Simulation summary

ordered Mg0.5Zn0.5Se (P3m1) by DFT-LDA (remark: doubtful; without LO-TO splitting) -> highest Γ-point phonon frequency 296 cm⁻¹